DFT results

[GGA-PBEsol] Co3RuSi8 (Pm-3m, no. 221) (remark: doubtful: the cell and its end members may not have kept one structure): enthalpy of mixing ΔH_mix from the Fm-3m end members CoSi2 and RuSi2 = 9.645 meV atom⁻¹